| compound | space group | system | method | remark | result |
|---|---|---|---|---|---|
| a-SiO2 with a surface OH coverage of 4.1 per nm² | - | reaction O-H* + HfCp2Cl2 → O-Hf(C5H5)Cl2* + CpH (HfCp2Cl2 = dichlorobis(cyclopentadienyl)hafnium) at a full inhibitor layer of bis(dimethylamino)dimethylsilane (bound by SiMe2(NMe2)2 + H* → SiC4H12N* + C2H7N; 2.1 per nm²), 1.45 nm² supercell, gas pressure 10 Pa | transition-state theory on r2SCAN+rVV10 | not checked against measurements; one patch of a glass that a learned potential made; the slab has a lower form; with estimated vibrations | log10 of the net rate per site in s⁻¹, ignoring competing reactions (150 °C) -20.5; log10 of the net rate per site in s⁻¹, ignoring competing reactions (250 °C) -17.2; log10 of the net rate per site in s⁻¹, ignoring competing reactions (350 °C) -15.0 |
| amorphous InGaZnO4 of low density (5.24 g/cm³) | - | O atom (bonded to 1 In, 1 Ga and 2 Zn; 3.17 Å from the defect) at an O vacancy holding one H (charge -1; as H on metal; the missing O was bonded to 2 In and 1 Zn; nearest metals In at 1.6 Å, In at 1.8 Å, Zn at 2.2 Å, Zn at 2.6 Å and In at 3.4 Å) | r2SCAN | not checked against measurements; a learned potential made the glass; metals trap two of the electrons, and in HSE06 such forms are almost never as stable as charge +1; without the cell's charged background, about 0.2 eV higher per unit of positive charge; with the core hole its sign may differ | initial-state O 1s binding-energy shift (relative to its element's mean in the defect-free film) 0.11 eV; initial-state O 1s binding-energy shift (relative to the same atom without the defect) 0.56 eV |
| bare Ru(0001) surface | - | reaction [C5H14NSi]* + HfI4 → I* + [C5H14NSi]HfI3* at a full inhibitor layer of (dimethylamino)trimethylsilane (bound by SiMe3(NMe2) → SiC5H14N* + ½ H2; 1.9 per nm²), supercell area of 1.57 nm² | rev-vdW-DF2//r2SCAN+rVV10 | not checked against measurements; an unconfirmed saddle | transition-state energy (relative to the separated reactants) 0.22 eV; activation barrier (from the adsorbed state) 0.60 eV |
| gaseous PdI⁺ | - | triplet, cation of: palladium monoiodide | PBE0-D3(BJ)//ωB97X-D3(BJ) | the singlet is spin-contaminated, so the true gap is probably about twice this; a ground state's spin is unsure | electronic energy of the singlet relative to the triplet 0.10 eV |
| H-terminated Si(111) | - | reaction Si2H6(g) + H* → SiH3* + SiH4(g) (exchange with a surface group; the molecule's Si atom gives one of its own H atoms to the leaving group, and takes the surface's) at a surface Si atom, surface supercell of 1.15 nm² | ωB97M-V//r2SCAN+rVV10 with a CCSD(T) cluster correction | not checked against measurements; a higher saddle may lie on the way | activation barrier (from the adsorbed state) 1.83 eV; transition-state energy (relative to the separated reactants) 1.57 eV; reverse barrier (from the adsorbed products) 2.11 eV; overall barrier (largest rise from any state to a later one, desorption included) 1.83 eV |
| monoclinic hafnium dioxide | P21/c | Hf-site W paired with a native O interstitial, charge 0, atom: Hf with 8 O at 2.05 to 2.34 Å, 2.2 Å from the defect | r2SCAN ΔSCF | such values missed their lab check, which had only other elements; the frozen core may make Hf's shifts 10 to 20% too large | core-level Hf 4f binding-energy shift (relative to the perfect crystal) 0.34 eV; initial-state part of the Hf 4f shift (relative to the perfect crystal) 0.45 eV; final-state (screening) part of the Hf 4f shift (relative to the perfect crystal) -0.11 eV |
| the gas-phase dissociative electron attachment e⁻ + Ge(vinyl)2 → Ge(vinyl)⁻ + C2H3 | - | - | B2GP-PLYP-D3(BJ)//ωB97X-D3(BJ) | not checked against measurements | thermochemical threshold energy at 0 K 2.28 eV |
| a single Pt adatom on Ir(111) | - | - | RPBE | the same calculation in r2SCAN+rVV10 missed its lab check on barriers | hopping diffusion barrier in the easiest direction 0.247 eV |
| adsorbed S monomer on graphene | - | - | r2SCAN+rVV10 | - | distance to the nearest C atom (at the easiest hop's saddle) 1.94 Å; height above the clean surface's outermost atom (at the easiest hop's saddle) 2.28 Å; Bader charge (at the easiest hop's saddle) -0.33 e; magnitude of its Hirshfeld spin moment (at the easiest hop's saddle) 0.00 μB |
| bare W(110) | - | 1-hexene adsorbed, 1.13 nm² cell, gas at 10 Pa | transition-state theory on rev-vdW-DF2//r2SCAN+rVV10 | this method missed its lab check on desorption | log10 of the equilibrium fractional coverage by the intact molecule, ignoring reactions (250 °C) 0.0 |
| gas-phase reaction ZrEt4 → ZrHEt3 + C2H4 | - | - | transition-state theory on PBE0-D3(BJ)//ωB97M-V | not checked against measurements; the saddle lies below the separated products | log10 of the high-pressure rate constant in s⁻¹ (200 °C) -1.6; log10 of the high-pressure rate constant in s⁻¹ (300 °C) 0.7; log10 of the high-pressure rate constant in s⁻¹ (400 °C) 2.3 |